Ru(dmpd)2 adsorbed on Ru(0001) precovered with 10.1 H per nm², 1.59 nm² cell, dmpd: 2,4-dimethylpentadienyl
functional: rev-vdW-DF2
remark: the search may have missed a lower arrangement of the layer
longest Ru-C bond length within the adsorbate: 2.50 Å
C-H bond length within the adsorbate: 1.14 Å